Calculated properties

We ran HSE on Be₃HgTe₄ (P4̄3m, no. 215) and found that its volume is 25.3 Å3/atom.
When PdNi₂ (P3̄m1, no. 164) is calculated with r²SCAN+rVV10, the N(E) within ~0.2 eV of E_F is 1.007 states/eV per atom, the spin polarisation in the vicinity of the Fermi level is -66.60 % and the max. atomic spin moment m_s is 0.949 μ_B.
When a Lu-on-U substitution in URuSi (Pnma, no. 62) (substitution level 1/8) is calculated with DFT-LDA (remark: doubtful: it includes the strain energy of another functional's geometry), the ΔE_sub is -0.68 eV.
When a neutral Zn antisite on the Cr site in MnZnCr₄S₈ (F4̄3m, no. 216) (periodic cell with 28 atoms) is calculated with PBEsol+DMFT, the long-time d-shell moment in the paramagnet (maximum over sites) is 4.595 μ_B and the max. instantaneous d moment is 4.645 μ_B.